We ran transition-state theory on rev-vdW-DF2//r2SCAN+rVV10 on the reaction CHO2* + H2 → HCOOH + H* at a full inhibitor layer of HCOOH (bound by HCOOH + OH* → CHO2* + H2O; 1.4 per nm²) on methylated amorphous SiO2 (a model of SiOCH), with 2.8 Si-CH3 and 1.4 OH per nm² (1.45 nm² cell, gas at 10 Pa) (remark: r2SCAN+rVV10 missed its lab check on layers' densities and losses; one patch of a glass that a learned potential made; the slab may have a lower form) and found that its Arrhenius E<sub>a</sub> of the reaction from the adsorbed state at 250 °C is 1.78 eV, its log10 of the first-order rate constant for reaction of the adsorbed species, in s⁻¹, at 250 °C is -8.0, its base-10 logarithm of the reverse rate coefficient in s⁻¹ at 250 °C is 2.2 and its log10 of the reaction probability at 250 °C is -20.1.

We ran r²SCAN on a free-standing 0.78 nm thick (001) film of MoSi2 (I4/mmm) (6 atomic layers, both faces Si-terminated and cut 1.29 Å above the next Mo layer, with 9.7 N atoms/nm² adsorbed in an ordered layer on the top face) and found that its relaxed interlayer spacing d_1,2 (layers numbered from the top) is 1.315 Å, its relaxed interlayer spacing d_2,3 (layers numbered from the top) is 1.287 Å and its relaxed interlayer spacing d_3,4 (layers numbered from the top) is 1.290 Å.

We ran r²SCAN on Co at a Cu site of the [001] Σ5 (310) symmetric tilt grain boundary in θ-CuAl<sub>2</sub> (most stable site, one solute atom per 0.91 nm²) and found that its shortest Co-Al distance from the solute is 2.30 Å, its shortest Co-Cu distance from the solute is 2.38 Å, its net Bader charge of the Co solute is -3.64 e and its V<sub>Vor</sub>(Co solute) is 11.2 Å³.

When an O atom (bonded to 3 In; 2.67 Å from the defect) at interstitial H (charge -1; as H on metal; nearest metals In at 1.8 Å, In at 2.0 Å, Ga at 3.2 Å, In at 3.3 Å and Zn at 3.5 Å) in amorphous 10:1:1 indium-gallium-zinc oxide is calculated with r²SCAN (remark: such values missed their lab check; a learned potential made the glass; usually not the lowest form at this charge), the ¹⁷O quadrupole coupling constant (C_Q) is 4.48 MHz and the electric field gradient asymmetry parameter is 0.37.

We ran PBEsol + Landauer transport on the a fault with a vector of about [0.62 -0.62 0.62], which began as the antiphase boundary on (1 2 1) with displacement vector 1/2[1 -1 1] in CsCl-type OsAl (remark: the same calculation in r2SCAN missed its lab check on pure metals' clean boundaries; it slid to another displacement vector as it relaxed) and found that its areal resistance is 1.25 fΩ m², its average probability of electron reflection is 63.4 % and its Landauer conductance per unit area is 0.5072 ×10¹⁵ S/m².

When the gas-phase reaction CH2CHI → CH2CH + I is calculated with RPBE//PBE0-D3(BJ), the enthalpy of reaction at 298 K is 244.4 kJ mol⁻¹.

When the gas-phase dissociative electron attachment e⁻ + Si(iBu)F2 → Si(iBu)F⁻ + F is calculated with r2SCAN-D4//ωB97X-D3(BJ) (remark: not checked against measurements), the 0 K thermochemical limit for the reaction is 4.77 eV.

We ran r²SCAN on a Zn atom (bonded to 4 O and 1 H; to 4 O without the defect; 2.19 Å from the defect) at interstitial H (charge -1; as H on metal; nearest metals Zn at 1.7 Å, Ga at 1.8 Å, Zn at 2.2 Å, Ga at 2.9 Å and Ga at 3.1 Å) in low-density amorphous InGaZnO<sub>4</sub> (5.53 g/cm³) (remark: not checked against measurements; a learned potential made the glass; usually not the lowest form at this charge; without the cell's charged background, about 0.2 eV higher per unit of positive charge; with the core hole its sign may differ) and found that its initial-state Zn 1s binding energy relative to the average for zinc in the defect-free film is 0.11 eV and its initial-state Zn 1s core-level binding energy shift relative to the same atom in the defect-free structure is -0.04 eV.

When the isolated neutral Ba–Lu diatomic system (lowest electronic state found, spin-unrestricted) is calculated with scalar-relativistic Hartree-Fock (remark: unlike r2SCAN's), the net number of unpaired electrons at 0.5 Å is 3, the net number of unpaired electrons at 0.8 Å is 3, the net number of unpaired electrons at 0.9 Å is 3, the net number of unpaired electrons at 1.2 Å is 3, the net number of unpaired electrons at 1.6 Å is 5 and the net number of unpaired electrons at 2.4 Å is 1.

We ran HSE06 on r2SCAN geometries on an O atom (bonded to 3 In and 1 Zn at 2.04 to 2.41 Å) in amorphous indium-zinc oxide (1:1 In:Zn) (defect-free, quenched sample 4) (remark: such values missed their lab check; a learned potential made the glass) and found that its ¹⁷O quadrupole coupling constant (C_Q) is -1.59 MHz.

When an In atom (bonded to 5 O; 2.57 Å from the defect) at an O vacancy holding one H (charge +1; as H on metal; the missing O was bonded to 2 In and 2 Zn; nearest metals Zn at 1.8 Å, Zn at 2.0 Å, In at 2.3 Å, In at 2.6 Å and Ga at 3.4 Å) in amorphous 2:1:1 indium-gallium-zinc oxide is calculated with r²SCAN (remark: such values missed their lab check, which had only other elements; a learned potential made the glass), the ¹¹⁵In nuclear quadrupole coupling constant (C_Q) is -186 MHz and the electric field gradient asymmetry parameter is 0.61.

When tungsten incorporated on the lithium sublattice (WLi) in trigonal LiNbO<sub>3</sub> (with the pure elements as reservoirs) is calculated with HSE (remark: a hybrid suits this metal reservoir poorly; not checked against measurements), the formation energy at the VBM for charge state +4 is -11.04 eV, the formation energy at the VBM for charge state +3 is -7.26 eV, the formation energy at the VBM for charge state +2 is -3.42 eV, the formation energy at the VBM for charge state +1 is 0.66 eV, the formation energy at the VBM for charge state 0 is 4.86 eV and the formation energy at the VBM for charge state -1 is 9.06 eV.

When the nearest metal to an H on metal at interstitial H (charge -1) in amorphous gallium-zinc oxide (1:1 Ga:Zn) is calculated with HSE06 on r2SCAN geometries (remark: such values missed their lab check; a learned potential made the glass; some sites include a lasting rearrangement of the glass; most sites probably have a lower form), the ⁶⁷Zn nuclear quadrupole coupling constant C_Q (mean absolute value, 6 sites with Zn in that position) is 26.6 MHz, the 6-site minimum of the magnitude of C_Q = eQV_zz/h for Zn-67 where the atom in question is Zn is 19.8 MHz, the highest absolute value of C_Q(⁶⁷Zn) across 6 Zn-occupied sites is 33.9 MHz and the standard deviation (1σ) of the magnitude of the ⁶⁷Zn quadrupolar coupling constant C_Q over 6 Zn sites is 4.8 MHz.

When an In atom (with a share of the trapped electrons; neighbours O at 2.20, 2.20, 2.22 and 2.40 Å; nearest metal Ga at 2.91 Å; 1.76 Å from the defect) at an O vacancy (charge 0; the missing O was bonded to 1 In and 3 Ga; nearest metals In at 1.8 Å, Ga at 1.9 Å, Ga at 2.3 Å, Ga at 2.3 Å and Ga at 3.2 Å) in amorphous indium-gallium oxide (1:2 In:Ga) is calculated with r²SCAN (remark: such values missed their lab check, which had only other elements; a learned potential made the glass), the ¹¹⁵In nuclear quadrupole coupling constant (C_Q) is 357 MHz and the electric field gradient asymmetry parameter is 0.78.

When RuCpEt(CO)2 adsorbed on bare monoclinic WO3(001) (coverage 0.92 per nm², intact) is calculated with r2SCAN+rVV10, the adsorbate charge state from Bader charge analysis (net charge, electron gain negative) is 0.06 e and the shift in the local vacuum level above the surface upon adsorption is -1.33 eV.

We ran optB86b-vdW on an antiparallel bilayer of GaSe-type AlTe on InSe sliding from AbbA BaaB to AbbA CbbC stacking (sites lettered from the bottom, anions in capitals, strained to a common lattice) (remark: not checked against measurements; sensitive to the choice of valence shells) and found that its interlayer binding energy (in AbbA CbbC stacking) is 18.94 meV/Å², its sliding barrier (out of AbbA CbbC stacking) is 21.67 meV per unit cell, its sliding barrier per area (out of AbbA CbbC stacking) is 1.524 meV/Å², its sliding barrier (out of AbbA BaaB stacking) is 16.31 meV per unit cell and its peak interlayer shear stress (out of AbbA CbbC stacking) is 329 MPa.

When CH<sub>2</sub>CCC adsorbed on the Ru(10-15) surface is calculated with rev-vdW-DF2 (remark: this method missed its lab check), the reaction energy of formation from gaseous CH<sub>4</sub> and gaseous H<sub>2</sub> is 3.91 eV.

We ran HSE06-D3(BJ)//r2SCAN+rVV10 on the reaction N-H* + HfCl4 → N-HfCl3* + HCl at a full inhibitor layer of butylamine (bound by BuNH2 → C4H11N*; 1.7 per nm²), less one molecule per cell, on amorphous Si<sub>3</sub>N<sub>4</sub> surface with 4.3 NH<sub>2</sub> nm⁻² and 4.3 NH nm⁻² (1.16 nm² cell) (remark: not checked against measurements; its edge-sharing tetrahedra may be unusually reactive; one patch of a glass that a learned potential made; the slab has a lower form) and found that its reaction energy to the fully separated products, referenced to the separated reactants is -1.14 eV.

We ran PBEsol on rescaled r2SCAN geometries on the V_Ir–O complex in IrAl (Pm-3m, no. 221) (remark: not checked against measurements; the real crystal is probably full of vacancies, unlike this ideal one) and found that its common logarithm of the vacancy content per matrix atom that puts half of the O in O–vacancy complexes at 100 °C is -36.7, its common logarithm of the vacancy content per matrix atom that puts half of the O in O–vacancy complexes at 400 °C is -20.5 and its common logarithm of the vacancy content per matrix atom that puts half of the O in O–vacancy complexes at 800 °C is -13.1.

When the reaction Ti(N(CH3)2)2* → Ti(CH3NCH2)(N(CH3)2)* + H* on Si-terminated C54-TiSi2(111) is calculated with harmonic transition-state theory on r2SCAN+rVV10//rev-vdW-DF2 (remark: the same calculation in rev-vdW-DF2 missed its lab check on barriers; the barrier may be too low, as DFT didn't follow the whole path), the log10 of the forward rate coefficient in s⁻¹ at 200 °C is 3.7, the log10 of the forward rate coefficient in s⁻¹ at 300 °C is 5.3, the log10 of the forward rate coefficient in s⁻¹ at 400 °C is 6.4 and the log10 of the reverse reaction rate per site in s⁻¹ at unit coverages and 300 °C is 6.9.

We ran rev-vdW-DF2 with HSE06 band edges on chlorine incorporated on the selenium sublattice (ClSe) in monoclinic As<sub>2</sub>Se<sub>3</sub> (on the 4e site with 2 As neighbours at a mean 2.41 Å, with the pure elements as reservoirs) (remark: not checked against measurements) and found that its defect formation energy at mid-gap is -0.21 eV and its favored charge state for the Fermi level at the gap center is 1 e.

When the aqueous [Ni(OH)<sub>2</sub>(H<sub>2</sub>O)<sub>4</sub>]⁺ ion (octahedral, doublet) is calculated with B3LYP-D4/C-PCM with 12 explicit outer waters, the mean Ni–OH bond distance is 1.853 Å, the mean nickel–oxygen distance for inner-sphere water ligands is 2.064 Å, the average number of solute–outer water hydrogen bonds with the solute as donor is 9.5 and the mean number of hydrogen bonds donated to the solute by outer-shell water molecules is 5.5.

We ran rev-vdW-DF2 on CCN* on Si-terminated NiSi<sub>2</sub>(111) and found that its sum of net atomic Bader charges over the adsorbate is -1.91 e, its ΔΦ (after minus before adsorption) at one adsorbate per 1.15 nm² is 0.14 eV and its highest harmonic vibrational frequency of the adsorbate is 1832 cm-1.

We ran r2SCAN+rVV10 on a free-standing HfO<sub>2</sub> slab (parent phase: tetragonal P42/nmc, orientation: (100), cation layers: 8) (indexed on a 3.6 × 3.6 × 5.2 Å cell, 1×2 cell, bare) (remark: not checked against measurements) and found that its parent-crystal ΔE vs. bulk monoclinic (P21/c) is 127.8 meV per cation.